With PBEsol on rescaled r2SCAN geometries, we obtain for a pair of substitutional tantalum (replacing molybdenum) and interstitial nitrogen atoms in Mo in Im-3m (108-site supercell) (remark: not checked against measurements; only an order of magnitude, with no vibrational entropy) a log10 of the equilibrium association constant K = [XY]/([X][Y]) in dilute solution at 100 °C (pair and free-solute concentrations per host atom) of 3.8 and a log10 of the equilibrium association constant K = [XY]/([X][Y]) in dilute solution at 400 °C (pair and free-solute concentrations per host atom) of 2.4.
Calculations on the Zr-S complex formed by replacing two Cu atoms with one Zr and one S in Cu in Fm-3m (108-site supercell) with DFT-r2SCAN (remark: not checked against measurements; only an order of magnitude, with no vibrational entropy) yield a log10 of the equilibrium association constant K = [XY]/([X][Y]) in dilute solution at 100 °C (pair and free-solute concentrations per host atom) of 7.8 and a log10 of the equilibrium association constant K = [XY]/([X][Y]) in dilute solution at 400 °C (pair and free-solute concentrations per host atom) of 4.8.
Calculations on the F-F pair (F off-centre on a vacant Ru site) in Ru in P63/mmc (96-site supercell) with PBEsol on rescaled r2SCAN geometries (remark: not checked against measurements; may include binding to the vacancy beside F; the two sharing one site, which wasn't tried, may be lower; only an order of magnitude, with no vibrational entropy) yield a log10 of the equilibrium association constant K = [XY]/([X][Y]) in dilute solution at 100 °C (pair and free-solute concentrations per host atom) of 20.4 and a log10 of the equilibrium association constant K = [XY]/([X][Y]) in dilute solution at 400 °C (pair and free-solute concentrations per host atom) of 11.3.
Calculations on the C-N pair (both atoms off-center substitutionals on Ni sites) in NiSi in Pnma (MnP type structure, 96-site supercell) with PBEsol on rescaled r2SCAN geometries (remark: not checked against measurements; may include binding to the vacancies beside the guests; the two sharing one site, which wasn't tried, may be lower; the interaction reaches far, so further shells and periodic images may matter; only an order of magnitude, with no vibrational entropy) yield a log10 of the equilibrium association constant K = [XY]/([X][Y]) in dilute solution at 100 °C (pair and free-solute concentrations per host atom) of 16.1 and a log10 of the equilibrium association constant K = [XY]/([X][Y]) in dilute solution at 400 °C (pair and free-solute concentrations per host atom) of 9.1.